Computed values

We ran LDA on δ-Al3Ni2 (P-3m1) and found that its density of states within about 0.4 eV of the Fermi level is 0.283 states/eV per atom.